Calculated properties

Q: What does r²SCAN+U+rVV10 give for CrAgTl2Cl6 in C2/m, #12?
A: The hole mass 4° off the bc-plane normal is 0.98 mₑ, the m_h at 4° to [001] is 2.0 mₑ and the effective mass of holes in the b direction is 2.6 mₑ.

Task: estimate the r2SCAN result for ordered Mg0.5Zn0.5GeO3 in C2/c, #15.
Answer: hole effective mass m_h* at 2° to the [10−1] axis 1.8 mₑ, hole effective mass at 23 degrees from the direction perpendicular to the ab plane 7.9 mₑ and effective mass of holes in the b direction 8.3 mₑ

Task: estimate the r²SCAN+U result for TaGaMnO6 in P4_2nm, #102.
Answer: hole effective mass in the ab plane 1.6 mₑ and hole eff. mass (c direction) 2.0 mₑ

Task: estimate the r²SCAN+U result for Fe4Cu2CaBa4F28 in C2, #5.
Answer: hole eff. mass (a direction) 34 mₑ

Task: estimate the r²SCAN+rVV10 result for C15H14BrNO2 in P-1, #2.
Answer: effective mass of holes at 6° to the a-axis 2.6 mₑ and m_h at 10° to [001] 8.2 mₑ

Task: estimate the r2SCAN result for Ti2CaO5 in Cmcm, #63.
Answer: hole eff. mass (a direction) 0.91 mₑ, hole eff. mass (c direction) 3.0 mₑ and effective mass of holes in the b direction 17 mₑ

Q: What does r2SCAN give for VLa3CaO8 in Cmcm, #63?
A: The hole eff. mass (a direction) is 0.99 mₑ and the hole eff. mass (c direction) is 5.7 mₑ.

Task: estimate the r²SCAN+rVV10 result for InTbBa2Se5 in Cmc2_1, #36.
Answer: effective mass of holes in the b direction 0.46 mₑ, hole eff. mass (a direction) 2.3 mₑ and hole eff. mass (c direction) 2.4 mₑ